First-principles data

SrTcO3(100) surface (C2/m), 6.1 Å thick layer
functional: r²SCAN
theoretical bandgap energy: 0.89 eV

AgCdPS4 (C2)
functional: HSE12
theoretical bandgap energy: 3.50 eV

HfTiPd4O12 (C2/m)
functional: HSE
theoretical bandgap energy: 2.37 eV

HfZr4C4(101) surface (I4/m), 11.8 Å thick layer
functional: HSE
theoretical bandgap energy: 0.00 eV

Sn2CGe (Pmc2_1)
functional: MS2
theoretical bandgap energy: 0.00 eV

Zr2Ti2TeSe4S3 (Pm)
functional: HSE06+D3(BJ)
theoretical bandgap energy: 0.00 eV

SrPdZnGe2 (I-4m2), (100) surface, 4.3 Å film
functional: r2SCAN+SOC
theoretical bandgap energy: 0.00 eV

Ti3Fe3As2P (P-6)
functional: mBEEF
theoretical bandgap energy: 0.00 eV

Ti2MoGe2 (P4/mbm), (101) surface, 12.3 Å film
functional: HSE
theoretical bandgap energy: 0.00 eV

Zr3TaSi2 (Fmm2), (110) surface, 4.5 Å film
functional: HSE
theoretical bandgap energy: 0.00 eV

TiV2, slab cut parallel to the (10-10) plane, thickness ≈ 13 Å, Zn substituted for the outermost V
functional: HSE
theoretical bandgap energy: 0.00 eV

Ba4SbTe2Cl(100) surface (I4/mmm), 10.3 Å thick layer
functional: r²SCAN
theoretical bandgap energy: 0.97 eV